DFT results

Calculations on the reaction [C6H5N]H* + InCp → [C6H5N]In* + CpH (InCp = (cyclopentadienyl)indium) at a full inhibitor layer of aniline (bound by aniline + OH* → C6H6N* + H2O; 4.5 per nm²) on amorphous Al₂O₃ with 7.2 OH/nm² (1.11 nm² cell) with r2SCAN+rVV10 (remark: not checked against measurements; from a constrained structure, not a true saddle; one patch of a glass that a learned potential made; the slab has a lower form) yield an apparent barrier (transition state vs. separated reactants) of 3.41 eV and an activation barrier relative to the adsorbed state of 3.76 eV.
Calculations on the reaction O-H* + Ir(MeCp)(chd) → O-Ir(chd)* + MeCpH (Ir(MeCp)(chd) = (1,3-cyclohexadiene)(methylcyclopentadienyl)iridium) at a full inhibitor layer of (dimethylamino)trimethylsilane (bound by SiMe3(NMe2) + H* → SiC3H9* + C2H7N; 0.7 per nm²) on methylated a-SiO₂ representing SiOCH, with surface densities of 2.8 nm⁻² for Si-CH₃ and 1.4 nm⁻² for OH (1.45 nm² cell) with rev-vdW-DF2//r2SCAN+rVV10 (remark: not checked against measurements; one patch of a glass that a learned potential made; the slab may have a lower form) yield an apparent barrier (transition state vs. separated reactants) of 1.23 eV, an activation barrier relative to the adsorbed state of 1.85 eV, a TS energy on the inhibited surface relative to that on the uninhibited surface, each at its best site of 0.45 eV, an energy change of reaction from isolated reactants to adsorbed products of 0.54 eV and an E(separated products) − E(separated reactants) of 1.68 eV.
Calculations on the reaction Hf(NMe2)4 → Hf(NMe2)3* + NMe2* (Hf(NMe2)4 = tetrakis(dimethylamido)hafnium) at a full inhibitor layer of chlorotrimethylsilane (bound by SiMe3Cl → SiC3H9* + Cl*; 2.0 per nm²) on bare W(110) (1.48 nm² cell) with r2SCAN+rVV10 (remark: not checked against measurements; from a constrained structure, not a true saddle; the inhibitors move aside, over an unknown barrier; the top may be a constrained point on the way into the layer) yield an apparent barrier (transition state vs. separated reactants) of 0.04 eV.
With r2SCAN+rVV10, we obtain for the reaction [C7H5O2]* + Hf(NMe2)4 → NMe2* + [C7H5O2]Hf(NMe2)3* (Hf(NMe2)4 = tetrakis(dimethylamido)hafnium) at a full inhibitor layer of benzoic acid (bound by PhCOOH + OH* → C7H5O2* + H2O; 5.0 per nm²), less one molecule per cell, on amorphous HfO₂ with 6.7 OH/nm² (1.19 nm² cell) (remark: not checked against measurements; from a constrained structure, not a true saddle; one patch of a glass that a learned potential made) an apparent barrier (transition state vs. separated reactants) of 2.75 eV and an activation barrier relative to the adsorbed state of 3.51 eV.